crystal, symmetry, case, method, remark, result
β-quartz germania, -, -, DFT (PBEsol), -, me* 0.39 mₑ
InGa2AlO6, R3, "Cd substituting for In, 1 in 4", PBE+D3(BJ), -, total spin magnetic moment of the cell 1 Bohr magnetons; highest spin moment of any atom 0.123 Bohr magnetons
ordered Cd₀.₂₅Zn₀.₇₅O (010) surface, "Cm, No. 8", 5.0 Å slab, MACE-MPA-0 (machine-learned potential), -, γ_surf 0.81 J/m²
W₃Te₂S₄, -, 2D form, DFT (PBEsol), -, formation energy -0.63 eV per atom
PbSnSe₂, -, 2D form, DFT (PBEsol), doubtful, IP 3.98 eV
ordered InP₀.₅As₀.₅, "C222, No. 21", "sulfur-on-arsenic substitution (S(As)), +1% (110) biaxial strain ({100} of the parent cubic lattice), 1 out of 8 replaced", r2SCAN meta-GGA, -, calculated energy of the lowest unoccupied state relative to the highest occupied state 0.000 eV
ordered LiI₀.₈₇₅Br₀.₁₂₅, "I4/mmm, No. 139", two widely spaced dopants, DFT (PBEsol), -, energy of the pair relative to the two isolated defects 0.018 eV
ordered Hf₀.₅Ti₀.₅Se₂, "C2/m, No. 12", -, PBE+D3(BJ), -, volume 22.4 Å3/atom